Simulation summary

r²SCAN with the coupling to phonons run on delta′-Al3Li (space group Pm-3m, #221) finished: r2SCAN Sommerfeld coefficient = 3.87 mJ/(mol K²)
r²SCAN with the coupling to phonons run on YAlSn (space group Cmcm) finished: r2SCAN Sommerfeld coefficient = 3.03 mJ/(mol K²)
r²SCAN with the coupling to phonons run on tetragonal PdYSi3 (space group I4mm, #107) finished: r2SCAN Sommerfeld coefficient = 6.63 mJ/(mol K²)
r²SCAN with the coupling to phonons run on C11b PdZr2 finished: r2SCAN Sommerfeld coefficient = 5.98 mJ/(mol K²)
r²SCAN with the coupling to phonons run on orthorhombic Al2ZrB4 (space group Immm, #71) finished: r2SCAN Sommerfeld coefficient = 5.85 mJ/(mol K²)
r²SCAN with the coupling to phonons run on rhombohedral Nb2SnS4 (space group R-3m, #166) finished: r2SCAN Sommerfeld coefficient = 19.43 mJ/(mol K²)
r²SCAN with the coupling to phonons run on cubic Cu2P (space group Fm-3m, #225) finished: r2SCAN Sommerfeld coefficient = 3.49 mJ/(mol K²)
r²SCAN with the coupling to phonons run on tetragonal Hg2Pt4Si (space group P4/mmm, #123) finished: r2SCAN Sommerfeld coefficient = 5.47 mJ/(mol K²)